Calculated properties

Formula, Theory, Shortest Si–Mo bond length between adsorbate and surface [Å], Nearest-neighbour distance from adsorbate Si to surface Si [Å], Shortest H–Mo bond length between adsorbate and surface [Å], Longest intra-adsorbate Si-H bond length [Å], max. Si-Si bond length (adsorbate) [Å]
SiH3SiHSiH3 surface species on a Mo5Si3(110) slab with silicon termination, rev-vdW-DF2, 2.52, 2.60, 1.75, 1.87, 2.56